DFT results

Formula  Symmetry  System  Functional  Remark  Result
In3Ga4P2As5  R3m  -  DFT (r2SCAN)  -  unit cell dimension a 4.097 Å; lattice constant c 70.57 Å; ρ_calc 5.146 g/cm^3; mean nearest-neighbour (NN) spacing 2.464 Å
WO3  P4/nmm  -  PW91  without LO-TO splitting  highest Γ-point phonon frequency 1012 1/cm
ordered Sc0.875In0.125N  R-3m, No. 166  -  PET-OMat-S (machine-learned potential)  -  second-order elastic constant C44 118.2 GPa; ν (Hill average) 0.217; v_L (polycrystal) 8.796 km s⁻¹; isotropic aggregate V_S 5.287 km s⁻¹; Debye characteristic temperature from elastic data 766.6 K
CoRuSi2  P21, No. 4  biaxially strained by -3% in the (001) plane  vdW-DF-cx  -  density of states within about 0.2 eV of the Fermi energy 0.711 states/eV per atom
Co3FeGe2O8  C2/m, No. 12  -  DFT (r2SCAN)  -  maximum local spin moment 3.650 Bohr magnetons
Pb2ZnReO6  Fm-3m  -  SevenNet-l3i5 (machine-learned potential)  -  volume 13.1 Å^3/atom
ordered Ga0.5Al0.5  P-3m1, No. 164  biaxially strained by +2.4% in the (0001) plane  PET-MAD-S 1.6 (machine-learned potential)  -  volume 17.0 Å^3/atom
O2Si  I41/amd, No. 141  -  non-SCC DFTB (tight binding)  -  total energy with respect to the P1 structure 286.2 meV per atom